r2SCAN+rVV10 run on amorphous SiO₂ with 4.1 OH per 100 Å² of surface, reaction O-H* + MoOCl4 → O-MoOCl3* + HCl at a full inhibitor layer of (dimethylamino)trimethylsilane (bound by SiMe3(NMe2) + H* → SiC3H9* + C2H7N; 2.8 per nm²), 1.45 nm² supercell (remark: one patch of a glass that a learned potential made; the slab has a lower form) finished: Bader atomic charge of the O atom taking part in the reaction, at the transition state = -1.42 e, Bader atomic charge of the H atom taking part in the reaction, at the transition state = 0.58 e, Bader atomic charge of the Mo atom taking part in the reaction, at the transition state = 2.40 e, Bader atomic charge of the Cl atom taking part in the reaction, at the transition state = -0.59 e